Computed values

Nd2NCl2 (P-3m1, #164) by r2SCAN+rVV10 (remark: 4f moments left out) => net magnetic moment 0.0 μB/atom
Fe4CoSiB2 (I4/mcm), (213) surface by r2SCAN meta-GGA => surface energy 2.3 J/m2
CsMo6Te7(10-11) (R-3, #148) by RPBE => adsorption energy of H by RPBE 0.35 eV, adsorption energy of OH by RPBE 0.321 eV, adsorption energy of H less that of OH by RPBE 0.03 eV
low-temperature germanium disulphide (Fdd2, #43), Cl_i defect by the study of a defect (r2SCAN, against HSE06's band edges) => defect's formation energy in mid-gap, under the growth that favours it 1.62 eV, interstitial's formation energy in mid-gap, from its element 0.42 eV